Computed values

Crystal & System & Method & Remark & Segregation energy relative to a substitutional site in bulk Mo (negative = favorable segregation) [eV] \\
\hline
argon solute at the Σ9 (114)[1-10] coincidence-site-lattice symmetric tilt boundary in bcc molybdenum & most stable interstitial site, one solute atom per 0.84 nm² & r2SCAN meta-GGA & this method missed its lab check & -1.49 \\